With r2SCAN+rVV10, we obtain for the band of the up-and-down vibration of H bonded to three Rh (one mode per cell) at the reacting site before the step Me* + H* → CH4 (earlier: CH4 dissociates at a bond to H) on bare Rh(111) (1.0 nm² cell) (remark: such values missed their lab check in r2SCAN+rVV10) a harmonic wavenumber of 1130 cm-1 and a harmonic wavenumber with D in place of H of 801 cm-1.